Computed values

compound & space group & system & theory & result \\
\hline
monoclinic C$_{4}$H$_{4}$CoN$_{2}$O$_{6}$V$_{2}$ & #15 & - & r2SCAN+rVV10 & bulk modulus B 54 GPa \\
monoclinic ZnBeSe$_{2}$ & #8 & - & DFT-r2SCAN & m$_{e}$* along b 0.22 m_e; electron mass 5° off the ab-plane normal 0.24 m_e; electron effective mass m$_{e}$* at 5° from a 0.41 m_e \\
trigonal ordered Cs$_{1.5}$K$_{0.5}$RuO$_{4}$ & #164 & 99Ru Mössbauer spectrum & DFT-r2SCAN & Ru Mössbauer shift δ (w.r.t. Ru metal) 0.45 mm/s; electric quadrupole interaction parameter eQV_zz for ruthenium 0.09 mm/s; principal EFG component V$_{zz}$ at the Ru site 1.22 ×10²¹ V/m²; electric field gradient asymmetry η at the ruthenium nucleus 0.02 \\
Cr2Rh5Ir & Amm2 & - & DFT-r2SCAN & N(E$_{F}$) including spin-orbit coupling 0.98 per eV per atom; cohesion energy calculated with SO coupling 5.10 eV atom⁻¹ \\